transition-state theory on rev-vdW-DF2//r2SCAN+rVV10 predicts that the reaction N-H* + MoO2Cl2 → N-MoO2Cl* + HCl at a full inhibitor layer of benzotriazole (bound by benzotriazole + NH2* → C6H4N3* + NH3; 3.4 per nm²) on NH2/NH-terminated amorphous Si3N4 (4.3 NH2/nm², 4.3 NH/nm²) (1.16 nm² supercell, gas pressure 10 Pa) (remark: not checked against measurements; a higher saddle may lie on the way; an unconfirmed saddle; its edge-sharing tetrahedra may be unusually reactive; one patch of a glass that a learned potential made; the slab has a lower form; with estimated vibrations) has a base-10 logarithm of the unimolecular rate constant from the adsorbed state in s⁻¹ at 400 °C of 0.5. transition-state theory on ωB97M-V//r2SCAN+rVV10 gives the reaction GeH4 → GeH3* + H* (with the H going to the surface's O) on a-HfO2 with an OH site density of 6.7 sites/nm² (1.19 nm² supercell, gas pressure 10 Pa) (remark: r2SCAN+rVV10 missed its lab check on sticking probabilities; one patch of a glass that a learned potential made; other bonds change too; with estimated vibrations) a base-10 logarithm of the unimolecular rate constant from the adsorbed state in s⁻¹ at 250 °C of 0.1. transition-state theory on optB88-vdW//r2SCAN+rVV10 predicts that the reaction MoCl5 → MoCl5* (between the inhibitors) at a full inhibitor layer of butanethiol (bound by BuSH → C4H9S* + ½ H2; 5.9 per nm²), less one molecule per cell, on Mo(110) (clean surface) (1.54 nm² supercell, gas pressure 10 Pa) (remark: not checked against measurements; from a constrained structure, not a true saddle; the adsorbed precursor is ionized, so this holds only at about one per cell; the inhibitors move aside, over an unknown barrier; the top may be a constrained point on the way into the layer; with estimated vibrations) has a base-10 logarithm of the unimolecular rate constant from the adsorbed state in s⁻¹ at 400 °C of 7.5. transition-state theory on rev-vdW-DF2//r2SCAN+rVV10 predicts that the reaction [C4H9S]* + Ru(EtCp)2 → EtCp* + [C4H9S]Ru(EtCp) (Ru(EtCp)2 = bis(ethylcyclopentadienyl)ruthenium) at a full inhibitor layer of butanethiol (bound by BuSH → C4H9S* + ½ H2; 6.1 per nm²) on Cu(111) (clean surface) (1.48 nm² supercell, gas pressure 10 Pa) (remark: not checked against measurements; a surface atom is drawn up, over an unknown barrier; an inhibitor lifts off the surface, over an unknown barrier; from a constrained structure, not a true saddle; includes a rearrangement of the surface; the top may be a constrained point on the way into the layer; with estimated vibrations) has a base-10 logarithm of the unimolecular rate constant from the adsorbed state in s⁻¹ at 250 °C of -23.5. transition-state theory on ωB97M-V//r2SCAN+rVV10 gives the reaction Mo(cht)(CO)3 → Mo(cht)(CO)2* + CO (Mo(cht)(CO)3 = tricarbonyl(cycloheptatriene)molybdenum) at a full inhibitor layer of acetic acid (bound by AcOH + OH* → C2H3O2* + H2O; 5.4 per nm²), less one molecule per cell, on amorphous Al2O3 with 7.2 OH per nm² (1.11 nm² cell, gas at 10 Pa) (remark: not checked against measurements; a spectator ligand has slipped on or left its metal; one patch of a glass that a learned potential made; the reference layer relaxed to a lower form; the slab has a lower form; with estimated vibrations) a base-10 logarithm of the unimolecular rate constant from the adsorbed state in s⁻¹ at 250 °C of -11.3. transition-state theory on rev-vdW-DF2//r2SCAN+rVV10 gives the reaction HfCp2Me2 → Hf(C5H5)2Me* + Me* (HfCp2Me2 = bis(cyclopentadienyl)dimethylhafnium) at a full inhibitor layer of acetic acid (bound by AcOH → C2H3O2* + ½ H2; 7.4 per nm²) on W(110) (clean surface) (1.48 nm² supercell, gas pressure 10 Pa) (remark: not checked against measurements; from a constrained structure, not a true saddle; with estimated vibrations) a base-10 logarithm of the unimolecular rate constant from the adsorbed state in s⁻¹ at 250 °C of -58.2. transition-state theory on optB88-vdW//r2SCAN+rVV10 gives the reaction aniline → C6H6N* + H* (by C-H scission) on NiSi(010) (bare, space group Pnma, shortest axis b) (1.13 nm² supercell, gas pressure 10 Pa) (remark: r2SCAN+rVV10 missed its lab check on sticking probabilities; the slab has a lower form; with estimated vibrations) a base-10 logarithm of the unimolecular rate constant from the adsorbed state in s⁻¹ at 250 °C of 3.4. transition-state theory on rev-vdW-DF2//r2SCAN+rVV10 gives the reaction [C4H9S]* + HfCp(NMe2)3 → NMe2* + [C4H9S]Hf(C5H5)(NMe2)2 (HfCp(NMe2)3 = (cyclopentadienyl)tris(dimethylamido)hafnium) at a full inhibitor layer of butanethiol (bound by BuSH → C4H9S* + ½ H2; 5.7 per nm²) on Ru(0001) (clean surface) (1.57 nm² supercell, gas pressure 10 Pa) (remark: not checked against measurements; a structure isn't fully relaxed; a surface atom is drawn up, over an unknown barrier; an inhibitor lifts off the surface, over an unknown barrier; from a constrained structure, not a true saddle; with estimated vibrations) a base-10 logarithm of the unimolecular rate constant from the adsorbed state in s⁻¹ at 250 °C of -53.4. transition-state theory on HSE06-D3(BJ)//r2SCAN+rVV10 gives the reaction [C5H13O2Si]* + Ru(EtCp)2 → EtCp* + [C5H13O2Si]Ru(EtCp)* (Ru(EtCp)2 = bis(ethylcyclopentadienyl)ruthenium) at a full inhibitor layer of trimethoxy(propyl)silane (bound by Si(nPr)(OMe)3 + H* → SiC5H13O2* + CH4O; 2.3 per nm²) on hydroxylated (-111) surface of monoclinic ZrO2, with 4.5 bridging OH groups per nm² (1.33 nm² supercell, gas pressure 10 Pa) (remark: not checked against measurements; from a constrained structure, not a true saddle; its electronic state is in doubt; with estimated vibrations) a base-10 logarithm of the unimolecular rate constant from the adsorbed state in s⁻¹ at 250 °C of -40.3. transition-state theory on optB88-vdW//r2SCAN+rVV10 gives the reaction WCl5 → WCl4* + Cl* at a full inhibitor layer of aniline (bound by aniline → C6H6N* + ½ H2; 4.5 per nm²) on bare TiN(100) (1.78 nm² cell, gas at 10 Pa) (remark: not checked against measurements; from a constrained structure, not a true saddle; its electronic state is in doubt; the adsorbed precursor is ionized, so this holds only at about one per cell; the top may be a constrained point on the way into the layer; with estimated vibrations) a base-10 logarithm of the unimolecular rate constant from the adsorbed state in s⁻¹ at 400 °C of 0.8. transition-state theory on HSE06-D3(BJ)//r2SCAN+rVV10 predicts that the reaction [C5H9O2]* + Ru(tmm)(CO)3 → [C5H9O2]Ru(tmm)(CO)2* + CO (Ru(tmm)(CO)3 = tricarbonyl(trimethylenemethane)ruthenium) at a full inhibitor layer of pivalic acid (bound by tBuCOOH + OH* → C5H9O2* + H2O; 0.7 per nm²) on methylated a-SiO2 (SiOCH model) with 2.8 Si-CH3 and 1.4 OH per nm² (1.45 nm² supercell, gas pressure 10 Pa) (remark: not checked against measurements; an unconfirmed saddle; one patch of a glass that a learned potential made; the slab may have a lower form; with estimated vibrations) has a base-10 logarithm of the unimolecular rate constant from the adsorbed state in s⁻¹ at 250 °C of -7.8. transition-state theory on optB88-vdW//r2SCAN+rVV10 gives the reaction O-[C6H11]* + MoCl5 → O-MoCl4* + [C6H11]Cl at a full inhibitor layer of 3-hexyne (bound by hexyne + H* → C6H11*; 2.7 per nm²) on a-TiO2 with an OH site density of 4.1 sites/nm² (1.46 nm² supercell, gas pressure 10 Pa) (remark: not checked against measurements; an unconfirmed saddle; one patch of a glass that a learned potential made; with estimated vibrations) a base-10 logarithm of the unimolecular rate constant from the adsorbed state in s⁻¹ at 400 °C of 3.5.